Computed values

Calculations on Cu₂SiO₅ (space group P-1) with r²SCAN yield a volume of 13 Å³/atom.

Calculations on TcCoO₃ (space group R-3) with r²SCAN+U yield a volume of 11 Å³/atom.

Calculations on ZrZnGeO₅ (space group Pbam) with r²SCAN+U yield a volume of 10 Å³/atom.

With r²SCAN, we obtain for Cr₂NiGeO₆ (space group R3) a volume of 10 Å³/atom.

Calculations on GaLaSr₂S₅ (space group Pnma) with r²SCAN yield a volume of 25 Å³/atom.

With r²SCAN+rVV10, we obtain for RbAgSnBi2 (space group I4mm) a volume of 32 Å³/atom.

With r²SCAN, we obtain for MgB₂O₄ (space group I422) a volume of 8 Å³/atom.

With r²SCAN+U, we obtain for CoGaNbO6 (space group C2) a volume of 11 Å³/atom.

With r²SCAN, we obtain for Ti₃BO (space group Cmcm) a volume of 12 Å³/atom.

Calculations on Ta₃B (space group P2/m) with r²SCAN yield a volume of 15 Å³/atom.

Calculations on Zn₄Ta₂N (space group P3) with r²SCAN yield a volume of 14 Å³/atom.

With r²SCAN+U, we obtain for CrMo2O6 (space group P42/mnm) a volume of 11 Å³/atom.